Formula; Case; Method; Remark; Shortest bond from adsorbate O to surface Ir [Å]; Shortest bond from adsorbate C to surface Ir [Å]; Largest change in C-O bond length on adsorption [Å]; Largest change in C-H bond length on adsorption [Å]
HCHO adsorbed on Ir(111), with a quarter layer of O in fcc hollows (2×2); coverage 0.98 per nm², intact; r2SCAN+rVV10; at best metastable, as a reacted form is lower in r2SCAN+rVV10; 2.14; 2.08; 0.222; -0.017